First-principles data

## MgZn3Hg2Te6 (C2)
HSE06 results
distance from mercury to the closest atom in its first coordination shell: 2.825 angstrom
maximum first-shell bond length around mercury: 2.834 angstrom

## HgTl2PbBr4 (C2/m)
r2SCAN results
distance from mercury to the closest atom in its first coordination shell: 3.498 angstrom
maximum first-shell bond length around mercury: 3.843 angstrom